RPBE predicts that the (110) surface of Zr4FeZn3 (Im-3m) (slab: large) has a RPBE-calculated hydrogen adsorption energy ΔE_H* of -0.83 eV.
RPBE gives a (101) slab of ZrNiGe (Pnma) a RPBE-calculated hydrogen adsorption energy ΔE_H* of -0.84 eV.
RPBE gives a (301) slab of ZrPd$_8$ (I4/mmm) a RPBE-calculated hydrogen adsorption energy ΔE_H* of -0.46 eV, a *CO adsorption energy ΔE from RPBE of -1.57 eV and a DFT-RPBE adsorption energy of atomic hydrogen minus that of CO of 1.11 eV.
RPBE predicts that a (11-20) slab of Ho$_2$In (P6$_3$/mmc) has a RPBE-calculated hydrogen adsorption energy ΔE_H* of -1.07 eV.
RPBE predicts that a (11-21) slab of Mg$_6$GaSn$_2$ (P-62m) has a RPBE-calculated hydrogen adsorption energy ΔE_H* of -0.30 eV.
RPBE predicts that a (0001) slab of Ti$_3$VC$_2$Sb$_2$ (P3m1) has a RPBE-calculated hydrogen adsorption energy ΔE_H* of -0.71 eV, a RPBE-calculated oxygen adsorption energy ΔE_O* of -1.57 eV and a hydrogen adsorption energy minus oxygen adsorption energy calculated with the RPBE functional of 0.86 eV.
RPBE gives the (111) surface of Cu7Au (Fm-3m) a RPBE-calculated hydrogen adsorption energy ΔE_H* of -0.20 eV, a *OOH adsorption energy ΔE from RPBE of 3.588 eV and a DFT-RPBE adsorption energy of atomic hydrogen minus that of OOH of -3.79 eV.
RPBE predicts that a (10-10) slab of NiAs-type TiSb (slab: large) has a RPBE-calculated hydrogen adsorption energy ΔE_H* of -0.57 eV.
RPBE predicts that the (211) surface of PrPd3S4 (Pm-3n) has a RPBE-calculated hydrogen adsorption energy ΔE_H* of 0.13 eV.
RPBE gives a (110) slab of Zr$_3$Te (I-4) a RPBE-calculated hydrogen adsorption energy ΔE_H* of -0.94 eV.
RPBE predicts that the (010) surface of Ho3Ru2Ge3 (Cmcm) has a RPBE-calculated hydrogen adsorption energy ΔE_H* of -0.45 eV, a RPBE-calculated nitrogen adsorption energy ΔE_N* of -0.37 eV and a hydrogen adsorption energy minus nitrogen adsorption energy calculated with the RPBE functional of -0.077 eV.
RPBE gives a (311) slab of Cu$_2$AuInBi$_2$ (Cmcm) (remark: relaxed again to a volume 9% larger than its try's) a RPBE-calculated hydrogen adsorption energy ΔE_H* of 0.33 eV, a RPBE-calculated sulfur adsorption energy ΔE_S* of -0.40 eV and a hydrogen adsorption energy minus sulfur adsorption energy calculated with the RPBE functional of 0.73 eV.
RPBE gives a (010) slab of HgAu$_2$SnSe$_3$S (Cm) (remark: relaxed again to an a axis 21% longer than its try's) a RPBE-calculated hydrogen adsorption energy ΔE_H* of 0.18 eV.
RPBE gives a (0001) slab of Bi$_2$S$_3$ (R-3m) a RPBE-calculated hydrogen adsorption energy ΔE_H* of 1.04 eV.
RPBE predicts that a (100) slab of CaZr$_2$Ir$_2$ (I4/mmm) (slab: large) has a RPBE-calculated hydrogen adsorption energy ΔE_H* of -0.671 eV.
RPBE gives a (001) slab of ZrTaN (P4/nmm) (slab: large) a RPBE-calculated hydrogen adsorption energy ΔE_H* of 0.27 eV, a RPBE-calculated nitrogen adsorption energy ΔE_N* of 1.29 eV and a hydrogen adsorption energy minus nitrogen adsorption energy calculated with the RPBE functional of -1.016 eV.
RPBE gives the (11-20) surface of ZnInAsSe (R3m) a RPBE-calculated hydrogen adsorption energy ΔE_H* of 0.58 eV.
RPBE predicts that the (100) surface of HfZrC (C2/m) has a RPBE-calculated hydrogen adsorption energy ΔE_H* of -1.27 eV.
RPBE predicts that a (001) slab of Sc$_4$HfN$_4$ (I4/m) (slab: large) has a RPBE-calculated hydrogen adsorption energy ΔE_H* of -0.51 eV.
RPBE gives a (131) slab of Zr$_3$ON (C2/m) a RPBE-calculated hydrogen adsorption energy ΔE_H* of -0.57 eV.
RPBE gives the (011) surface of La3Mn4Sn4 (Immm) a RPBE-calculated hydrogen adsorption energy ΔE_H* of -0.26 eV, a *OH adsorption energy ΔE from RPBE of -1.31 eV and a DFT-RPBE adsorption energy of atomic hydrogen minus that of OH of 1.04 eV.
RPBE predicts that MgAlSi (Pnma) has a RPBE-calculated hydrogen adsorption energy ΔE_H* of -0.16 eV.
RPBE predicts that a (010) slab of LaPd (Cmcm) has a RPBE-calculated hydrogen adsorption energy ΔE_H* of -0.334 eV, a *CO adsorption energy ΔE from RPBE of -0.98 eV and a DFT-RPBE adsorption energy of atomic hydrogen minus that of CO of 0.64 eV.
RPBE predicts that a (11-20) slab of MnCo$_5$Ga$_4$ (R-3m) (slab: large) has a RPBE-calculated hydrogen adsorption energy ΔE_H* of -0.64 eV, a RPBE-calculated nitrogen adsorption energy ΔE_N* of -0.48 eV and a hydrogen adsorption energy minus nitrogen adsorption energy calculated with the RPBE functional of -0.16 eV.
RPBE predicts that a (0001) slab of Pd$_3$Te$_4$ (P-3m1) has a RPBE-calculated hydrogen adsorption energy ΔE_H* of 0.51 eV, a *CO adsorption energy ΔE from RPBE of -0.009 eV and a DFT-RPBE adsorption energy of atomic hydrogen minus that of CO of 0.52 eV.
RPBE predicts that ZnInGeAs3 (Cm) (remark: −0.27 eV on another face) has a RPBE-calculated hydrogen adsorption energy ΔE_H* of 0.30 eV.
RPBE predicts that a (213) slab of Nb$_5$GaSi$_2$ (I4/mcm) has a RPBE-calculated hydrogen adsorption energy ΔE_H* of -1.09 eV.
RPBE gives a (11-22) slab of Zr$_5$Sb$_3$S (P6$_3$/mcm) a RPBE-calculated hydrogen adsorption energy ΔE_H* of -0.80 eV, a RPBE-calculated chlorine adsorption energy ΔE_Cl* of -2.17 eV and a hydrogen adsorption energy minus chlorine adsorption energy calculated with the RPBE functional of 1.38 eV.
RPBE gives a (101) slab of ScRhSb (Pnma) a RPBE-calculated hydrogen adsorption energy ΔE_H* of -0.23 eV.
RPBE gives a (11-21) slab of TbPdSn (P-62m) a RPBE-calculated hydrogen adsorption energy ΔE_H* of -0.50 eV.
RPBE gives a (010) slab of GdRhIn$_2$ (Cmcm) a RPBE-calculated hydrogen adsorption energy ΔE_H* of -0.01 eV, a *CH$_3$ adsorption energy ΔE from RPBE of 0.86 eV and a DFT-RPBE adsorption energy of atomic hydrogen minus that of CH$_3$ of -0.87 eV.
RPBE predicts that LaMg$_4$Pd$_2$ (P4$_2$/mnm) has a RPBE-calculated hydrogen adsorption energy ΔE_H* of -0.56 eV.